Formula	Space group	Method	Result
PdCu2Au6	C2/m	DFT-r2SCAN	free-carrier plasma energy without interband screening 7.16 eV; minimum unscreened ħω_p over polarizations 6.67 eV; localized surface plasmon resonance quality factor −ε1/ε2 at 633 nm 0.75; solar absorptivity of the opaque material 28 %; visible transmittance T_vis at a film thickness of 10 nm 36 %; hyperbolic bandwidth 0.00 eV
Pd2Au3In2	#12	DFT-r2SCAN	free-carrier plasma energy without interband screening 7.14 eV; minimum unscreened ħω_p over polarizations 6.25 eV; localized surface plasmon resonance quality factor −ε1/ε2 at 633 nm 0.91; solar absorptivity of the opaque material 29 %; visible transmittance T_vis at a film thickness of 10 nm 36 %; hyperbolic bandwidth 0.00 eV
BaCaNi3Ge2	#51	DFT-r2SCAN	free-carrier plasma energy without interband screening 2.57 eV; minimum unscreened ħω_p over polarizations 1.04 eV; lowest-energy plasmon 12.11 eV; localized surface plasmon resonance quality factor −ε1/ε2 at 633 nm 0.16; solar absorptivity of the opaque material 45 %; visible transmittance T_vis at a film thickness of 10 nm 34 %
Sc2RhCuGa4	#38	DFT-r2SCAN	free-carrier plasma energy without interband screening 3.88 eV; minimum unscreened ħω_p over polarizations 3.13 eV; lowest-energy plasmon 14.72 eV; localized surface plasmon resonance quality factor −ε1/ε2 at 633 nm 0.05; solar absorptivity of the opaque material 44 %; visible transmittance T_vis at a film thickness of 10 nm 26 %